* the aqueous oxidation of the Si-Si bond of Si(SiH3)F2-SiH3 (a cluster model of silicon) by HO2⁻, 2 further explicit waters, etchant at 1 mol/L, multistep oxidation: DLPNO-CCSD(T)/CBS//B3LYP-D4 plus ωB97M-V/SMD solvation (remark: this method missed its lab check; in ωB97M-V/SMD it lies below a neighboring minimum, so is no barrier from that side) Gibbs free energy of the first transition state (Si-O bond formation) relative to the separated reactants at 25 °C 26.3 kJ mol⁻¹
* MoO2Cl2* → MoOCl2* + O* on Cl-precovered, Si-terminated tetragonal MoSi2(112) (8.1 Cl/nm²), slab cell with a surface area of 1.24 nm²: RPBE//rev-vdW-DF2 (remark: the layer has a lower arrangement that the search missed; the surface itself rearranges; the layer rearranges into a higher form than its reference, and a lower one may exist; may include a further rebuilding of the surface; any barrier to entering the layer is left out) E_TS − E(gas-phase reactant) 2.08 eV